First-principles data

## the aqueous oxidation of the Si-H bond of Si(GeH3)2F-H (a cluster model of SiGe) by peracetic acid, 3 further explicit waters, etchant at 1 mol/L, multistep oxidation
ωB97M-V/SMD//B3LYP-D4 results
remark: this method missed its lab check
Gibbs energy barrier at 25 °C (largest rise from the reactants or any minimum reached first): 92.2 kJ/mol
log10 of the Eyring rate per bond in s⁻¹ (25 °C, 1 mol/L of etchant): -3.4
log10 of the second-order Eyring rate constant per bond in L mol⁻¹ s⁻¹ (25 °C, dilute limit): -3.4

## surface reaction CH2NH_ads → CH2_ads + NH_ads at the N/Ti-terminated (100) surface of TiN
harmonic transition-state theory on optB88-vdW//rev-vdW-DF2 results
remark: the same calculation in rev-vdW-DF2 missed its lab check on barriers; the barrier may be too low, as DFT didn't follow the whole path
log10 of the forward rate constant in s⁻¹ (200 °C): -3.4
log10 of the forward rate constant in s⁻¹ (300 °C): -0.5
log10 of the forward rate constant in s⁻¹ (400 °C): 1.6
log10 of the backward rate constant in s⁻¹ (300 °C, per site at unit coverages): 8.7
log10 of the reaction probability per collision from the gas (300 °C): -7.7

## splitting of chemisorbed TiI4 into adsorbed TiI3 and an iodine adatom on Si-terminated C54-type TiSi2(111)
RPBE//rev-vdW-DF2 results
remark: this method puts whole depositions too far uphill
reaction energy (each species adsorbed separately): -0.59 eV

## polar Pca2₁ phase of ZrO2 with 3.12 cat.% Mg and compensating vacancies on 1.56% of O sites, polar-phase (111) in-plane lattice, ε_∥ = -2%, this phase in its lowest-energy epitaxial orientation, single quasirandom Zr31MgO63 supercell
PBEsol results
remark: not checked against measurements
shortest edge of the pseudocubic cell: 5.022 Å
middle edge of the pseudocubic cell: 5.050 Å
longest edge of the pseudocubic cell: 5.204 Å

## wurtzite GaN [P63mc], Sc on Ga's site next to a vacancy of Ga, net spin 3 μB at charge 0 and 2 μB at charge -1
HISS results
remark: the spin is unsure; from an extrapolated curve; such barriers missed their lab check, and real ones can be far lower
classical capture barrier from the configuration-coordinate curves (electron capture at charge 0): 0.83 eV
classical capture barrier from the configuration-coordinate curves (hole capture at charge -1): 0.46 eV

## gaseous FeI2(CO), name: carbonyldiiodoiron
ωB97M-V//ωB97X-D3(BJ) results
change in the anion's energy on relaxing from the neutral's geometry: -0.53 eV

## tetragonal GeSi3 [P-4m2, No. 115], strontium atom occupying a silicon lattice site (Sr_Si), at the 2g position of the ordered alloy, a site surrounded by 2 Si and 2 Ge atoms at 2.38 Å on average
r²SCAN with HSE06 band edges results
remark: a charge may not be stable; this method missed its lab check
transition level above valence band (0/-1): 0.70 eV
transition level below conduction band (0/-1): 0.22 eV
transition level above valence band (-1/-2): 0.92 eV
transition level below conduction band (-1/-2): 0.00 eV

## single gas-phase pair of neutral Se and Te atoms, different orbitals for different spins, lowest state found
scalar-relativistic CCSD(T) results
remark: unlike r2SCAN's
net number of unpaired spins (0.35 Å apart): 2

## interstitial hydrogen close to the interface between Al2O3 and Al0.25Ga0.75N(0001), 1.2 Å inside the amorphous Al2O3 from interface 1, where it meets the Ga face (0001) of Al0.25Ga0.75N, charge +1 geometry bonded to 1 O, charge -1 geometry bonded to 1 Al
HISS results
remark: one site in one model; the H stays a proton, with its electrons on the stack's own atoms; its depth differs with its charge; the same calculation in HSE06 missed its lab check
effective correlation energy U (charge 0): -1.09 eV

## gaseous HfF4(SMe2), name: (dimethyl sulfide)tetrafluorohafnium
ωB97M-V//ωB97X-D3(BJ) results
remark: not checked against measurements; spin-contaminated
anion vertical detachment energy (the anion is in loosely held pieces): 4.61 eV

## AlN(10-10) surface with every topmost Al capped by one NH2 and every topmost N by one H, C atom (in C2H7AlN; bonded to 2 H, C and Al) of the adsorbed product of the step N-AlEt2* + NH3 → N-AlEt(NH2)* + C2H6 (earlier: AlEt3 monomer binds at N-H and loses Et as C2H6), 1.08 nm⁻² coverage
r²SCAN ΔSCF on r²SCAN+rVV10 geometries results
remark: its lab check passed, but had no case like this; the product may have lower forms
core-level C 1s binding energy (from the vacuum level of the adsorbate-free surface, calibrated to one measured line): 287.85 eV

## SiF2 on hydroxylated α-Al2O3(0001) with 15.3 bridging OH per nm², undissociated, 0.73 molecules/nm²
rev-vdW-DF2//r²SCAN+rVV10 results
remark: not checked against measurements
adsorption energy (negative if bound): -1.27 eV

## CH3-terminated α-cristobalite SiO2(101) (4.9 Si-CH3/nm²), C atom (in C4F6; bonded to F and 2 C, and to Si of the surface) of reacted hexafluorobutadiene (turned into C5H3F6 (with CH3 from the slab, on Si)), 0.61 nm⁻² coverage
r²SCAN on r²SCAN+rVV10 geometries results
remark: other products may be lower
Bader charge of C (ground state): 0.03 e
Bader charge of C (with the core hole, counting its charge): -0.62 e
adsorbate's gain of Bader electrons with the core hole (which overstates the charge transfer): 0.35

## InGaZnO4 quenched into the amorphous state at 3 K ps⁻¹, H atom (neighbours In at 1.78 Å (which has 5 O), In at 2.03 Å (4 O); nearest O at 2.54 and 2.55 Å) at an O vacancy holding one H (charge -1; as H on metal; the missing O was bonded to 2 In and 1 Zn; nearest metals Zn at 1.4 Å, Ga at 1.5 Å, In at 2.4 Å, Zn at 2.9 Å and Zn at 3.5 Å)
r²SCAN results
remark: such values missed their lab check, which had only other elements; a learned potential made the glass; metals trap two of the electrons, and in HSE06 such forms are almost never as stable as charge +1
quadrupole coupling C_Q of ²H: 0.052 MHz
field-gradient asymmetry η: 0.48

## (CH3)3CNH/MoSi2(110) (tetragonal phase, Mo/Si-terminated)
rev-vdW-DF2 results
shortest bond from adsorbate H to surface Mo: 2.17 Å
shortest bond from adsorbate N to surface Si: 1.84 Å
shortest bond from adsorbate N to surface Mo: 2.42 Å
longest C-C bond length within the adsorbate: 1.54 Å
C-N bond length within the adsorbate: 1.52 Å

## bare, unpassivated (110) RuAl, surface Ru atom (bonded to 6 Al and 4 Ru, and to O and Si of the adsorbate; 0.2 Å above the adsorbate-free surface's top heavy atom) beside reacted Si(OEt)4 (split into C6H15O3Si (on Al and Ru) and C2H5O (on Al and Ru)), 1.00 nm⁻² coverage
PBEsol ΔSCF on r²SCAN+rVV10 geometries results
remark: its lab check passed, but had no case like this; other products may be lower
core-level Ru 3d5/2 binding-energy shift (relative to the substrate's own line): 0.31 eV